DFT results

Calculations on Nb3Ti2Mo (Amm2) with r2SCAN+D3(BJ) yield a cell volume per atom of 16.9 Å3/atom. Calculations on LuAgCuZn3 (Amm2) with DFT-PBEsol yield a cell volume per atom of 16.1 Å3/atom. Calculations on TaMoCSe2 (P3m1) with r2SCAN+rVV10 yield an E_form of -0.63 eV per atom. Calculations on YAuZn2Ge (I4mm) with DFT-PBEsol yield a cell volume per atom of 18.3 Å3/atom. Calculations on ordered GeSe0.25Te0.75 (P4/mmm) with rSCAN yield an E_form of -0.01 eV per atom. With DFT-r2SCAN, we obtain for Cd6Te5Se (Cm) a calculated band gap of 0.98 eV. With DFT-r2SCAN, we obtain for Cs2LiRhCl6 (P-3m1) (remark: without LO-TO splitting) a highest phonon wavenumber at q = 0 (without LO–TO splitting) of 340 cm^-1. Calculations on Na2SnTeO6 (R-3) with CAM-B3LYP+SOC yield a calculated minimum vertical band gap of 5.963 eV, a G_Hill of 85.15 GPa, a Young's modulus E in the Hill approximation of 218.0 GPa, a C11 of 308.7 GPa, a C12 of 105.2 GPa and a C13 of 98.66 GPa. With DFT (LDA), we obtain for ordered In0.5Ga0.5S (Pmn21) a min. optical phonon freq. at Γ (imag. as negative) of 53.58 cm^-1. Calculations on antiperovskite Co3InN with DFT-PBEsol yield a near-Fermi-level density of states (DOS, window half-width ≈ 0.2 eV) of 0.645 states/eV per atom, a spin polarization ratio near the Fermi energy of -30.21 % and a largest local spin magnetic moment μ_spin of 0.865 μ_B. When Si (Fd-3m) is measured, the thermal conductivity is 145 W/(m K). With PET-OMAD-S (machine-learned potential), we obtain for Si a lattice thermal conductivity (κxx + κyy + κzz)/3 at 300 K of 107.1 W/m-K and a κl,avg (300 K, no isotope scattering) of 112.2 W/m-K. Calculations on VIr2Ni2 (C2/m) with PET-OMat-S (machine-learned potential) yield a compression modulus of 255 GPa. Calculations on RbCuCl2 (P4/nmm) with PET-OMat-S (machine-learned potential) yield a cell volume per atom of 26.3 Å3/atom. Calculations on HfPt2S2Se4 (Cm) with PET-OMAD-S+D3(BJ) (machine-learned potential) (remark: doubtful: it relaxed to a cell whose proportions differ from the given one's by over 8%) yield an E_form of -0.74 eV per atom. Calculations on Zr3Ti6C2N (C2/m) with DFT-r2SCAN yield an E_form of -0.72 eV per atom. With PET-MAD-S 1.6 (machine-learned potential), we obtain for half-Heusler YNiBi (4 GPa) a lattice thermal conductivity (κxx + κyy + κzz)/3 at 300 K of 8.823 W/m-K and a κl,avg (300 K, no isotope scattering) of 8.913 W/m-K.